First-principles data

Crystal; Symmetry; Method; Heat of formation [eV/atom]
BaPbHgO2Br2; Cm; HSE06; -1.53
Nb1 W1 Zr10; #2; PBEsol; 0.05